Computed values

- gaseous Pt(C2H4)(CO)3⁺, doublet, cation of: tricarbonyl(ethylene)platinum: ωB97X-D3(BJ) lowest Hirshfeld ligand spin population ρs(CO) 0.10, maximum Hirshfeld spin population on a single CO ligand 0.13
- amorphous SiO2 with 4.1 OH per nm², etch step (*O)2Si(OH)2 + HF(g) → (*O)SiF(OH)2 + *OH (HF breaking the Si-O back bond; once the site has reacted with 1 H2O), at the Si that starts bonded to O at 1.61, O at 1.63, O at 1.63 and O at 1.63 Å, whose 1.63 Å bond breaks, 1.45 nm² cell: HSE06-D3(BJ)//r2SCAN+rVV10 (remark: not checked against measurements; one patch of a glass that a learned potential made; one site of one small amorphous model; the surface is metastable, as it has a lower form) initial-state adsorption energy Ead (negative for binding) -0.56 eV, energy of reaction (infinitely separated reactants to product) -0.33 eV, energy of reaction from isolated reactants to product at the most favorable site sampled -0.61 eV
- adsorbed Al(Me-amd)Cl2 on RhAl(110) with Al/Rh termination, Me-amd: N,N'-dimethylacetamidinate: r2SCAN+rVV10//rev-vdW-DF2 (remark: the same calculation in rev-vdW-DF2 missed its lab check) adsorption energy (negative values indicate binding) -2.07 eV, ΔEf (vs. Al(s), CH4(g), NH3(g), HCl(g), H2(g)) -0.67 eV
- amorphous HfO2 with 6.7×10¹⁴ OH/cm², reaction O-H* + HfCp2Me2 → O-Hf(C5H5)Me2* + CpH (HfCp2Me2 = bis(cyclopentadienyl)dimethylhafnium), slab cell with a surface area of 1.19 nm²: HSE06-D3(BJ)//r2SCAN+rVV10 (remark: r2SCAN+rVV10 missed its lab check on barriers; one patch of a glass that a learned potential made) barrier height measured from the adsorbed state 1.37 eV, transition-state level, with the zero of energy at the separated reactants -0.14 eV
- LaNiO3(001)/Pca2_1-ZrO2(001)/LaNiO3(001) heterostructure in short circuit with NiO2 electrode termination at both interfaces, 8 cation planes thick, cubic perovskite LaNiO3 strained to fit the film, abrupt single-domain model, polarization counted from cubic fluorite, planes counted from the interface that the polarization points away from: r2SCAN+rVV10 (remark: not checked against measurements; the electrode is strained by up to 5.7%; an electrode reconstructed) g(EF) for cation layer 7 0.0018 per eV per cation, g(EF) for cation layer 8 0.012 per eV per cation
- N on O's site in amorphous Ga2O3, at an O site originally bonded to Ga at 1.81 Å, Ga at 1.87 Å, Ga at 1.92 Å: HSE06 (relaxed in HSE06) (remark: a learned potential made the glass; not checked against measurements, and a related check on crystals missed; one site in one model) effective U parameter (correlation energy) -0.06 eV
- bare C54-TiSi2(001), Si atom (in Cl3Si; bonded to 3 Cl, and to Si of the surface) of reacted SiCl4 (split into Cl3Si (on Si and Ti) and Cl (on Ti)), coverage 0.64 per nm²: RPBE ΔSCF on r2SCAN+rVV10 geometries (remark: not checked against measurements; the thin slab distorts; the surface is metastable, as it has a lower form; other products may be lower) ΔEB(Si 2p3/2) relative to Si bound to 4 Cl in SiCl4(g), with the adsorbate-free work function φ added to the Fermi-referenced EB -4.28 eV
- polar orthorhombic ZrO2, Ca-for-Zr substitution (CaZr), using elemental reference phases for the atomic chemical potentials: r2SCAN with HSE06 band edges (remark: not checked against measurements) formation energy with the Fermi level at midgap 3.20 eV, most stable charge state with the Fermi level at midgap -2 e
- a-InGaZnO (In:Ga:Zn = 5:1:6), In atom (with a share of the trapped electrons; neighbours O at 2.15, 2.17 and 2.18 Å; nearest metal Zn at 2.67 Å; 4.34 Å from the defect) at interstitial H (charge -1; as a hydroxyl; nearest metals In at 2.6 Å, In at 2.7 Å, In at 2.7 Å, Zn at 2.8 Å and Ga at 2.9 Å): r²SCAN (remark: not checked against measurements; a learned potential made the glass; metals trap two of the electrons, and in HSE06 such forms are almost never as stable as charge +1; includes a lasting rearrangement of the glass; without the cell's charged background, about 0.2 eV higher per unit of positive charge; with the core hole its sign may differ) ΔEB(In 1s, initial state) with respect to the pristine-film In average 0.44 eV, In 1s binding energy shift without final-state effects, relative to the same atom in the absence of the defect 0.77 eV
- the aqueous cleavage of the Si-Ge bond of SiH2(GeH3)-GeH3 (a cluster model of SiGe) by water, 3 further explicit waters, in pure water, associative path: ωB97M-V/C-PCM//B3LYP-D4 (remark: this method missed its lab check) free energy of the pre-reaction complex with respect to the isolated reactants at 25 °C 34.8 kJ mol⁻¹, Gibbs free energy of the first intermediate (adduct) relative to the separated reactants at 25 °C 120.2 kJ mol⁻¹, Gibbs free energy of TS2 (Si–Ge bond cleavage) relative to the separated reactants at 25 °C 130.0 kJ mol⁻¹, Gibbs free energy of the second intermediate (bond cleaved, new group on the central atom) relative to the separated reactants at 25 °C 114.6 kJ mol⁻¹, relative free energy of TS3 (2 H transfers, 25 °C, isolated reactants = 0) 112.4 kJ mol⁻¹, product-complex free energy at 25 °C, referenced to the free reactants -29.1 kJ mol⁻¹
- dissociative electron attachment to gas-phase GeF3(NH2) yielding F⁻ and GeF2(NH2): B2GP-PLYP-D3(BJ)//ωB97X-D3(BJ) (remark: not checked against measurements) thermochemical threshold at 0 K 2.01 eV
- hydroxylated wurtzite ZnO(0001), with 5.6 bridging OH per nm², HfCl4 adsorbed, 1.08 nm² cell: rev-vdW-DF2//r2SCAN+rVV10 (remark: not checked against measurements; includes a rearrangement of the surface; the polar slab has an unscreened field) energy change on adsorption of the intact molecule (negative if bound) -3.35 eV
- substitutional Ga on the Ta site in amorphous TaN, site-averaged: RPBE on r2SCAN geometries (remark: not checked against measurements; a learned potential made the glass) E_sub with μ_Ga and μ_Ta set to the bulk elements 1.88 eV
- reaction CH3NCH* → CH3N* + CH* on Mo/Si-terminated tetragonal MoSi2(110): r2SCAN+rVV10//rev-vdW-DF2 (remark: the same calculation in rev-vdW-DF2 missed its lab check) transition-state energy relative to the adsorbed reactant 1.29 eV
- Si-I, B-Pt pair (BSi–PtSi), charge 0, spin 1/2, about C3v symmetry, nucleus: Si with 4 Si at 2.36 to 2.37 Å, 5.77 Å from the atom with the most spin, mean of 3 alike: PBEsol on HSE06 geometries (remark: the isotropic part lacks core polarization) isotropic HFCC of ²⁹Si -5.64 MHz, axial spin-dipolar term b of the ²⁹Si A-tensor (A∥ = a_iso + 2b) -1.39 MHz
- 6-cation-layer brookite TiO2(001) slab in vacuum, Miller indices referred to a 9.2 × 5.4 × 5.1 Å cell, 7 H2O adsorbed per 50 Å² surface cell on each side: one-shot HSE06 on r2SCAN+rVV10 orbitals and geometries (remark: the same calculation in r2SCAN+rVV10 missed its lab check) surface energy per unit area (mean of both faces, relative to the crystal and free H2O at 0 K) -0.64 J/m², binding energy per adsorbed H2O relative to the pristine film (negative for favorable binding) -0.703 eV